Crystal & Symmetry & Case & Theory & Remark & Result \\
\hline
ruthenium (10$\bar{1}$5) surface with adsorbed HCOO & - & supercell area of 1.35 nm² & rev-vdW-DF2 & - & φ (coverage 5.9 nm⁻²) 4.01 eV; mean Bader charge per adsorbate at 5.9 per nm² -0.57 e; φ (coverage 6.6 nm⁻²) 3.82 eV; mean Bader charge per adsorbate at 6.6 per nm² -0.57 e; φ (coverage 7.4 nm⁻²) 3.73 eV; mean Bader charge per adsorbate at 7.4 per nm² -0.59 e \\
atomic I adlayer on Si-terminated tetragonal WSi$_{2}$(112) & - & supercell area of 1.24 nm² & optB88-vdW//rev-vdW-DF2 & not checked against measurements & mean reaction energy per adsorbate for forming the adlayer from I2(g), at 0.8 nm⁻² -1.66 eV; mean reaction energy per adsorbate for forming the adlayer from I2(g), at 1.6 nm⁻² -1.66 eV; mean reaction energy per adsorbate for forming the adlayer from I2(g), at 3.2 nm⁻² -1.62 eV; mean reaction energy per adsorbate for forming the adlayer from I2(g), at 4.8 nm⁻² -1.59 eV \\
iridium (Ir) & Fm$\bar{3}$m, No. 225 & randomly located hydrogen interstitial defects (H_i), concentration of 5.8 per 100 host sites & LDA on PBEsol geometries & - & Fermi-level DOS per atom 0.84 states/(eV atom) \\
decomposition of adsorbed Ir(CH$_{2}$CHCH$_{2}$)(CO)$_{3}$ to adsorbed Ir(CO)$_{3}$ and adsorbed CH$_{2}$CHCH$_{2}$ on Al/Ir-terminated IrAl(110) & - & - & r2SCAN+rVV10//rev-vdW-DF2 & the same calculation in rev-vdW-DF2 missed its lab check & forward activation barrier from the adsorbed reactant 0.56 eV; saddle-point energy with respect to the gaseous reactant -3.50 eV \\
cubic boron arsenide & - & H$_{\mathrm{i}}$ defect & DFT-HSE06 & not checked against measurements & upper limit of the stable charge-state range 1 e; minimum stable charge state -1 e \\
ZrO$_{2}$ with the monoclinic P21/c structure and dual cation substitution by Lu (12.5%) and Nb (12.5%) & - & fully relaxed, single Zr$_{24}$Lu$_{4}$Nb$_{4}$O$_{64}$ SQS & DFT-PBEsol & not checked against measurements & calculated bandgap energy (counting any defect levels) 2.84 eV \\
Y,V-codoped polar orthorhombic ZrO$_{2}$ (Pca2₁) with 3.12% Y and 3.12% V on the cation sites & - & fully relaxed, single Zr$_{30}$YVO$_{64}$ SQS & r2SCAN+rVV10 & - & CN_eff(Y) 6.8; d$_{mean}$(Y), bond length 2.261 Å; CN_eff(Zr) 6.6; d$_{mean}$(Zr), bond length 2.141 Å; CN_eff(V) 4.8; d$_{mean}$(V), bond length 1.845 Å \\
monoclinic hafnium oxide & - & N$_{\mathrm{O}}$-Si$_{\mathrm{Hf}}$, charge +2, spin 1/2, on the O site with 3 Hf at a mean 2.08 Å, about C1 symmetry, nucleus: Hf with 7 O at 2.03 to 2.28 Å, 4.37 Å from the atom with the most spin & DFT-HSE06 & the isotropic part lacks core polarization & ¹⁷⁷Hf Fermi contact hyperfine interaction 5.50 MHz; ¹⁷⁷Hf anisotropic hyperfine parameter b (A∥ = a + 2b) 0.59 MHz \\
α-Ti & P63/mmc & Sn on Ti's site next to a vacancy of Ti, in the lowest form on its migration path & RPBE & a rival form or path lies close; the same calculation in PBEsol missed its lab check & minimum principal component of the elastic dipole tensor (positive = expansive) -2.9 eV; intermediate principal elastic dipole component (sign convention: positive = expansive) -1.3 eV; maximum eigenvalue of the elastic dipole tensor P$_{ij}$ (positive = expansive) -0.9 eV \\
first transition state in the aqueous cleavage of the Si-N bond of SiF3-NHSiH3 (a cluster model of silicon nitride) by water (helped by F⁻) & - & 3 further explicit waters, etchant at 1 mol/L, associative path; at this point: Si-F forms & ωB97M-V/SMD//B3LYP-D4 & - & Wiberg bond order (WBO) of the silicon–nitrogen bond to the leaving group 0.86; net atomic charge of the silicon centre from intrinsic atomic orbitals 2.06 e; leaving N atom charge (IAO) -1.22 e; Wiberg bond index of the forming Si–F bond 0.04 \\
a-InGaZnO$_{4}$ at a low density of 5.24 g/cm³ & - & O atom (bonded to 1 In, 1 Ga and 1 Zn; 2.88 Å from the defect) at an O vacancy (charge 0; the missing O was bonded to 2 Ga and 1 Zn; nearest metals Zn at 1.5 Å, Ga at 1.5 Å, Ga at 2.6 Å, In at 3.3 Å and In at 3.8 Å) & HSE06 on r2SCAN geometries & such values missed their lab check; a learned potential made the glass; includes a lasting rearrangement of the glass & electric quadrupole coupling constant C_Q of the O-17 nucleus 5.81 MHz \\
one V atom on free-standing monolayer 1T-SnS2 with one S vacancy in the upper face & - & where it lands from above, in a periodic sheet of 47 atoms & r2SCAN+rVV10 & - & HOMO energy referenced to vacuum at the atom-bearing face -6.20 eV; LUMO energy relative to the vacuum level on the atom's side -5.20 eV \\
Hf2GaSb3 & P-4m2 & r2SCAN structure & DFT-PBEsol & - & ⟨v$_{F}$⟩ 6.62 ×10⁵ m/s \\
PdBi & P63/mmc & r2SCAN structure & r2SCAN + SOC & - & ⟨v$_{F}$⟩ 8.98 ×10⁵ m/s \\
Mo adatom on the bcc Mo(321) surface & - & ideal bulk-truncated surface & RPBE & the same calculation in r2SCAN missed its lab check & E$_{m∥}$, migration barrier in the [$\bar{1}$11] direction 0.64 eV; activation energy Q for diffusion in the [$\bar{1}$11] direction, including formation and migration 1.20 eV; migration energy perpendicular to [$\bar{1}$11] 1.53 eV; total diffusion barrier perpendicular to [$\bar{1}$11] (formation energy plus migration barrier) 2.08 eV \\
gallium arsenide (GaAs) & - & Ag$_{\mathrm{i}}$ defect & DD-RSH-CAM & - & shortest Ag–Ga separation, defect charge +1 2.61 Å \\